H-terminated Si(111) with 7.8 H per nm² replaced by F, one impact of a neutral 50 eV Ar atom, incident along the normal, on a line that passes 1.72 Å from F 1.6 Å above the top and 1.72 Å from Si at the top, slab at 0 K
functional: r2SCAN molecular dynamics
remark: one trajectory, not a mean
shortest distance reached between the projectile and any fluorine atom: 1.88 Å
shortest distance reached between the projectile and any silicon atom: 1.39 Å
max. recoil KE of any Si slab atom: 24.11 eV
max. recoil KE of any F slab atom: 2.13 eV